Q: What does HSE give for substitutional Se on the O site in distorted-rutile NbO₂ (I4₁/a) (16f position, CN = 3 (Nb), average neighbour distance 2.04 Å) (remark: this charge state isn't settled)?
A: The nearest-neighbour Se–Nb distance, charge state +2 is 2.40 Å, the off-center displacement of Se (charge state +2) is 0.12 Å, the nearest-neighbour Se–Nb distance, charge state 0 is 2.41 Å and the off-center displacement of Se (charge state 0) is 0.12 Å.

Q: What does ωB97M-V/C-PCM//B3LYP-D4 give for the oxidative attack of H₂O₂ on the Ge–Si bond of the Ge(SiH₃)₂(OH)–SiH₃ cluster model of SiGe in water (3 additional explicit water molecules, 1 M etchant, stepwise oxidation, alternative to the lowest pathway found) (remark: this method missed its lab check; rough, as a constrained structure stands in for a saddle; ωB97M-V's barriers for Ge and SiGe are far above those from measured etch rates)?
A: The effective activation Gibbs energy at 25 °C (maximum rise above the lowest preceding minimum, reactants included) is 82.4 kJ/mol.

Q: What does r²SCAN give for an O atom (bonded to 1 In and 2 Ga; 2.59 Å from the defect) at an O vacancy holding two H (charge 0; as two H on metals; the missing O was bonded to 1 In and 2 Ga; nearest metals Ga at 1.6 Å, Ga at 2.1 Å, In at 2.4 Å, Ga at 3.2 Å and Ga at 3.6 Å) in a-InGaO (In:Ga = 1:5) (remark: not checked against measurements; a learned potential made the glass; with the core hole its sign may differ)?
A: The O 1s BE shift (initial state only) vs. mean O BE of the defect-free film is -0.74 eV and the initial-state chemical shift of the O 1s XPS binding energy from the same atom's defect-free value is 0.01 eV.

Q: What does RPBE ΔSCF on r2SCAN+rVV10 geometries give for a C atom (bonded to H and 2 C; one of 9 alike) of intact adsorbed Mo(C6H6)2 on (2×2)-O_hcp/Ru(0001) at θ_O = 0.25 (surface coverage 0.99 nm⁻²) (remark: its lab check passed, but had no case like this; partly dissociated, with a bond stretched by over 18%; at best metastable, as a reacted form is lower; a bond of the surface opens)?
A: The C 1s core-level binding energy (CLBE, Fermi-level reference, aligned to one measured peak) is 284.12 eV.

Task: estimate the r²SCAN result for an interstitial Sc impurity in carbon-doped silicon oxide (SiCOH) with 2 CH3 per 3 Si (charge q = +1, E_F − E_VBM = E_g/2, mean of the per-cell minimum-energy sites) (remark: not checked against measurements; the glass is a bond-switching model).
Answer: solution energy referenced to bulk Sc -0.35 eV and incorporation energy relative to an isolated Sc atom -4.36 eV

Q: What does rev-vdW-DF2 give for dissociation of adsorbed SiH₂OC(CH₃)(CHC(CH₃)(O)) into adsorbed SiHOC(CH₃)(CHC(CH₃)(O)) and an adsorbed H atom on the (100) surface of Rh (remark: not checked against measurements)?
A: The reaction energy E_rxn, non-interacting separate adsorbates is -0.97 eV.

Task: estimate the HSE result for substitutional Ru on the Mg site in MgSe₂Zn (P-4m2) (chemically ordered alloy).
Answer: nearest-neighbour Ru–Se distance, charge state +2 2.36 Å, off-center displacement of Ru (charge state +2) 0.01 Å, nearest-neighbour Ru–Se distance, charge state +1 2.41 Å, off-center displacement of Ru (charge state +1) 0.04 Å, nearest-neighbour Ru–Se distance, charge state 0 2.53 Å and off-center displacement of Ru (charge state 0) 0.00 Å

Q: What does HSE give for substitutional Tc on the Si site in zinc-blende GeSi (atomically ordered alloy, global-minimum geometry for each charge state q) (remark: a charge isn't stable at this strain; not checked against measurements)?
A: The formation energy relative to the unstrained crystal at -2% biaxial strain in the (001) plane, most stable orientation, defect charge +1, Fermi energy at the valence band edge is 137 meV, the formation energy relative to the unstrained crystal at +2% biaxial strain in the (001) plane, most stable orientation, defect charge +1, Fermi energy at the valence band edge is 93 meV and the E_form(ε = -1%) − E_form(ε = 0), uniaxial σ ∥ [110], q = +1, E_F = E_V, lowest-energy orientation is 82 meV.

Q: What does HSE give for C on O's site next to a vacancy of O in HfO2 (Pca21) (charge +1, spin 1/2, on the O site with 4 Hf at a mean 2.18 Å and the O site with 4 Hf at a mean 2.18 Å, about C1 symmetry, nucleus: Hf with 5 O at 2.04 to 2.20 Å and 1 C at 2.18 Å, 2.18 Å from the atom with the most spin) (remark: this charge is never the stable one; the electron may be partly the host's own; the isotropic part lacks core polarization)?
A: The principal component of A(¹⁷⁷Hf) with the smallest absolute value is -20.9 MHz, the principal component of A(¹⁷⁷Hf) with the second-largest magnitude is -23.5 MHz and the largest-magnitude principal value of the ¹⁷⁷Hf hyperfine tensor is -24.4 MHz.

Task: estimate the r2SCAN+rVV10 result for an unsupported 6-cation-layer (100) slab cleaved from ferroelectric o-Hf₀.₅Zr₀.₅O₂ (Pca21) (polar axis c, Hf and Zr in alternate planes, 1×2 cell, bare, doped with 1 N for O and 1 F for O per 51 Å² cell, dopants in the second cation layer at the face with the lower vacuum level before doping) (remark: not checked against measurements; the doped film is only metastable; the k-mesh can miss a band edge).
Answer: ionization energy of the face with the higher pre-doping vacuum level 7.59 eV, ionization potential, face with the lower vacuum level before doping 7.02 eV, EA of the face with the higher vacuum level before doping 4.02 eV, EA, face with the lower undoped vacuum level 3.46 eV and theoretical band gap (counting any surface states) 3.56 eV

Q: What does r²SCAN give for Ga migration by the vacancy mechanism in MoN (Pnma) (on Mo's site, paired with a vacancy of Mo, axes b < c < a) (remark: a structure wasn't relaxed in its final electronic state)?
A: The QTAIM (Bader) net atomic charge of Ga at the saddle point is 1.60 e, the transition-state gallium magnetic moment is 0.01 μ_B, the relaxation volume at the saddle point is -1.2 Å³ and the nearest gallium-nitrogen distance at the transition state is 2.06 Å.

Q: What does rev-vdW-DF2 on r2SCAN+rVV10 geometries give for the reaction Ge-Se + H2S → Ge-SH + H-Se of one molecule with one Ge-Se bond in GeSe₂ (amorphous) (breaking one 2.44 Å bond, chosen for its low saddle-point energy, between an attacked Ge with 2 Se ligands and a leaving Se linking 2 Ge at an angle of 94°) (remark: barely checked against measurements; a learned potential made the glass; probably about 0.2 eV too low, to judge by coupled cluster on molecules; the attacked bond doesn't fully break)?
A: The energy of the transition state with respect to the separated reactants (free molecule and glass) is 0.45 eV and the activation energy E_a from the lowest-energy pre-reaction state at the bond is 0.57 eV.

Q: What does r2SCAN+rVV10 give for a C atom (in C4H12O4Ti; bonded to 3 H and O; C-O 1.42 Å) of reacted Ti(OMe)4 (turned into C4H13O5Ti (with OH from the slab, on Si)) on silicon (100) surface (2×1) whose dimers each carry one hydrogen atom and one OH group, with all the groups on the same side of the row (surface coverage 0.85 nm⁻²) (remark: the surface is metastable, as it has a lower form; other products may be lower)?
A: The length of the C–H bond is 1.09 Å and the vertical position with respect to the top non-H surface atom prior to adsorption is 2.2 Å.

Task: estimate the RPBE//r2SCAN+rVV10 result for the removal of one surface atom as CCl4(g) on 4H-SiC(000-1) surface with every top-layer C capped by one H, after 9.2 H per nm² are exchanged for Cl (simulation cell with a 0.98 nm² cross-section parallel to the surface) (remark: not checked against measurements; a rebuilt layer, which a real surface needn't reach; an upper bound; on the hexagonally stacked one of this polytype's two terraces).
Answer: removal energy at the easiest site found, with any ligands taken from the surface 8.32 eV

Q: What does G0W0@ωB97X-D3(BJ)//ωB97X-D3(BJ) give for gaseous NMe2 (name: dimethylaminyl radical) (remark: not checked against measurements)?
A: The binding energy of occupied level 7, counted from the highest, with levels of like energy grouped is 15.5 eV, the binding energy of occupied level 8, counted from the highest, with levels of like energy grouped is 15.6 eV, the binding energy of occupied level 9, counted from the highest, with levels of like energy grouped is 16.0 eV, the binding energy of occupied level 10, counted from the highest, with levels of like energy grouped is 16.4 eV, the binding energy of occupied level 11, counted from the highest, with levels of like energy grouped is 19.8 eV and the binding energy of occupied level 12, counted from the highest, with levels of like energy grouped is 20.4 eV.

Q: What does binary-encounter-Bethe (BEB) theory on G0W0 levels//ωB97X-D3(BJ) give for gaseous AlCpCl2 (name: dichloro(cyclopentadienyl)aluminium) (remark: this method missed its lab check)?
A: The σ_max (total electron-impact ionization) is 21.0 Å².